Computed values

At the RPBE level, CuCo in No. 59 shows a density of states within about 0.2 eV of the Fermi energy of 0.867 states/eV per atom, a spin polarization near E_F of -60.26 % and a highest spin moment of any atom of 1.554 μ_B.

At the PBEsol level, face-centered cubic Pd (5 GPa) shows a density of states within about 0.2 eV of the Fermi energy of 2.082 states/eV per atom, a Fermi velocity averaged over the Fermi surface of 3.050 10⁵ m/s and a melting temperature T_m of 2045 K. Experimentally, Pd (Fm-3m) at ambient pressure has a melting point of 1554 °C (99.5% purity).

According to PBE, BiAu₅ in No. 155 (remark: doubtful) has a density of states within about 0.2 eV of the Fermi energy of 0.248 states/eV per atom.

According to SCAN, WTiN in No. 8 has a density of states within about 0.2 eV of the Fermi energy of 0.344 states/eV per atom.